Simulation summary

amorphous In-Zn-O with In:Zn = 1:2, Zn atom (bonded to 4 O; 3.77 Å from the defect) at two interstitial H from a split H2 (charge 0; as one H on metal and a hydroxyl; the metals nearest to either H are Zn at 1.6 Å, Zn at 2.4 Å, Zn at 2.4 Å, Zn at 2.5 Å and In at 2.6 Å)
functional: LAK on r²SCAN geometries
remark: such values missed their lab check; a learned potential made the glass
quadrupole coupling C_Q of ⁶⁷Zn: 16.5 MHz

amorphous In-Ga-Zn oxide (In:Ga:Zn = 2:1:2), Zn atom (bonded to 4 O; 3.90 Å from the defect) at an O vacancy holding one H (charge +1; as H on metal; the missing O was bonded to 1 In and 3 Zn; nearest metals Zn at 1.9 Å, Zn at 2.3 Å, Zn at 2.5 Å, In at 2.8 Å and Zn at 3.8 Å)
functional: HSE06 on r²SCAN geometries
remark: such values missed their lab check; a learned potential made the glass
quadrupole coupling C_Q of ⁶⁷Zn: 15.6 MHz

amorphous In-Ga-Zn oxide (In:Ga:Zn = 1:3:6), Zn atom (bonded to 4 O; 3.08 Å from the defect) at an O vacancy with one H 2.3 Å away (charge -1; as H on metal; the missing O was bonded to 1 Ga and 3 Zn; the metals nearest to the vacant site are Ga at 1.5 Å, Zn at 1.7 Å, Zn at 1.7 Å, Zn at 2.6 Å and In at 3.4 Å)
functional: LAK on r²SCAN geometries
remark: such values missed their lab check; a learned potential made the glass; metals trap two of the electrons, and in HSE06 such forms are almost never as stable as charge +1
quadrupole coupling C_Q of ⁶⁷Zn: 9.0 MHz

amorphous In-Ga-Zn oxide (In:Ga:Zn = 5:1:3), Zn atom (bonded to 4 O; 3.37 Å from the defect) at interstitial H (charge -1; as H on metal; nearest metals In at 1.8 Å, In at 1.9 Å, Zn at 2.7 Å, Zn at 3.4 Å and In at 3.4 Å)
functional: LAK on r²SCAN geometries
remark: such values missed their lab check; a learned potential made the glass; usually not the lowest form at this charge; includes a lasting rearrangement of the glass
quadrupole coupling C_Q of ⁶⁷Zn: -22.4 MHz